First-principles data

compound	space group	system	method	work function φ [eV]
Au4Si	C2221	(001) surface, 11.7 Å film	r2SCAN meta-GGA	4.95